hybrid DFT (HSE06) predicts that the (100) surface of hafnium nickel silicide (HfNiSi2) (P4/nmm) (3.7 Å thick) (remark: doubtful: it includes the strain energy of another functional's geometry) has a surface energy of 1.93 J/m².
DFT (r2SCAN) predicts that the (010) surface of rubidium mercury oxide (Rb4Hg2O) (C2/m) (6.3 Å thick) has a surface energy of 0.22 J/m².